Calculations on near-interface Cu_Ga in an a-Al₂O₃/a-InGaZnO₄ stack (within a-InGaZnO₄, 0.5 Å beyond interface 2, first shell of 5 O) with r2SCAN (remark: one site in one model; one charge is only metastable; the glass itself may hold the carrier) yield a (-1/-2) charge transition level above the VBM of amorphous InGaZnO₄ of 2.22 eV.

With HISS, we obtain for N_O accompanied by added H near the interface of an a-SiO₂ layer on a-InGaZnO₄ (model #2) (in the amorphous InGaZnO₄, 6.4 Å away from interface 1) (remark: one site in one model; a metastable level in HSE06; the glass itself may hold the carrier; the defect moves or rebonds away from this site; includes a wider rearrangement of the stack; an unsure charge correction; its depth differs with its charge; the same calculation in HSE06 missed its lab check) a (+5/+4) charge transition level above the VBM of amorphous InGaZnO₄ of 3.14 eV.

With TASK, we obtain for near-interface Mg_Ga plus H in an a-HfO₂/a-InGaZnO₄ stack (in the amorphous InGaZnO₄, 3.1 Å away from interface 1) (remark: one site in one model; the glass itself may hold the carrier; involves a charge at which the stack's own anions bond to each other; its depth differs with its charge; the same calculation in HSE06 missed its lab check) a (+2/0) charge transition level above the VBM of amorphous InGaZnO₄ of 0.35 eV.